[r2SCAN] Sc4Zr2Ti3Al19 [No. 47]: density = 3.55 g/cm³, energy above competing phases = 36 meV/atom, cohesive energy = 4.41 eV/atom, states at Fermi level = 0.37 per eV per atom